We ran r2SCAN meta-GGA on the (11-24) surface of NiAs-type MgSe (P63/mmc) and found that its ionisation energy is 5.5 eV.
When the (101) surface of HfSn2S4 (Pnma) is calculated with r2SCAN+rVV10, the ionisation energy is 5.3 eV.
We ran r2SCAN meta-GGA on the (001) surface of Bi2O(SeO4)2 (C2/m) and found that its ionisation energy is 6.9 eV.
We ran r2SCAN meta-GGA on the (101) surface of NdBO3 (Pnma) (remark: 4f levels left out) and found that its ionisation energy is 5.7 eV.
We ran r2SCAN meta-GGA on RbKCdSn(0 1 0) (Pmmn, #59) and found that its ionisation energy is 2.0 eV.
When NaGeTaO5(1 1 0) (C2/c, #15) is calculated with r2SCAN+rVV10, the ionisation energy is 7.0 eV.
When InAlO3(1 0 0) (Pnma, #62) is calculated with r2SCAN meta-GGA, the ionisation energy is 7.6 eV.
We ran r2SCAN meta-GGA on the (100) surface of CsBa2GeO4F (I4/mcm) and found that its ionisation energy is 4.2 eV.
When Zn2GaSbSe2(0 1 0) (Imm2, #44) is calculated with r2SCAN meta-GGA, the ionisation energy is 5.0 eV.
We ran r2SCAN meta-GGA on the (11-22) surface of LuBi (P-6m2) and found that its ionisation energy is 4.4 eV.
When Ge13Se3(0 1 0) (Cmcm, #63) is calculated with r2SCAN meta-GGA, the ionisation energy is 4.6 eV.
We ran r2SCAN+rVV10 on NdSmO3(01-12) (R-3, #148) (remark: 4f levels left out) and found that its ionisation energy is 4.4 eV.
We ran r2SCAN meta-GGA on Pb2In2S5(2 0 1) (C2/m, #12) and found that its ionisation energy is 5.5 eV.
When Ba2LaGaTeSe4(0 1 0) (Ima2, #46) is calculated with r2SCAN meta-GGA, the ionisation energy is 4.6 eV.
When sillenite Bi12GeO20(3 1 0) is calculated with r2SCAN meta-GGA, the ionisation energy is 5.3 eV.
When LuTiTaO6(2 1 0) (Pna21, #33) is calculated with r2SCAN meta-GGA, the ionisation energy is 6.3 eV.
When Y2IrAlH12(11-20) (R3m, #160) is calculated with r2SCAN meta-GGA, the ionisation energy is 5.8 eV.
When the (11-20) surface of Ag3Au3Ge4Si6P12 (R3m) is calculated with r2SCAN meta-GGA, the ionisation energy is 5.0 eV.
We ran r2SCAN meta-GGA on RbGeF3(0 1 0) (Pna21, #33) and found that its ionisation energy is 6.3 eV.
We ran r2SCAN meta-GGA on Zn2HfTiN4(0 1 0) (Pc, #7) and found that its ionisation energy is 4.4 eV.
We ran r2SCAN+rVV10 on As2Se3(1 0 0) (C2/m, #12) and found that its ionisation energy is 5.3 eV.
We ran r2SCAN+rVV10 on Mg4Se3S(11-20) (R3m, #160) and found that its ionisation energy is 6.4 eV.
We ran r2SCAN meta-GGA on the (010) surface of Ag4AsPSe6 (Cm) and found that its ionisation energy is 5.5 eV.
We ran r2SCAN+rVV10 on BaNb2O6(1 0 0) (Pbam, #55) and found that its ionisation energy is 6.2 eV.